[PBE0-D3(BJ)/SMD//B3LYP-D4] the aqueous cleavage of the Si-N bond of Si(NH2)2F-NHSiH3 (a cluster model of silicon nitride) by H2PO4⁻, 3 further explicit waters, etchant at 1 mol/L, associative path (remark: this method missed its lab check; the change with temperature is unreliable; probably overstates the barrier, as another protonated group would leave first; rough, as its top isn't a saddle; ωB97M-V's Si-N barriers are far below those from measured etch rates): common logarithm of the transition-state theory (TST) rate per bond per second in 1 molar etchant at 80 °C = 5.6, common logarithm of the transition-state theory (TST) rate per bond per second in 1 molar etchant at 160 °C = 6.8
[ωB97X-D3(BJ)] gaseous YCp, name: (cyclopentadienyl)yttrium (remark: a ground state's spin is unsure): energy of zero-point vibrations = 2.297 eV
[rev-vdW-DF2] H₂ adsorbed on the Rh(211) surface precovered with 15.0 × 10^14 H atoms/cm², surface cell area 1.07 nm² (remark: this method missed its lab check on clean surfaces; a pose with a barely broken bond is lower; an adsorbed state may be short-lived; only a state on top of the layer, and a chemisorbed one may have been missed; it may split as it lands): binding energy to the surface (negative if bound) = -0.06 eV
[r²SCAN+rVV10] Zn-V co-doped h-BN-like AlN (25% Zn, 12.5% V of cation sites), constrained to be planar, fully relaxed, single Al₃₀Zn₁₂V₆N₄₈ SQS (remark: not checked against measurements): a-axis lattice constant = 3.311 Å, c-axis lattice parameter = 4.308 Å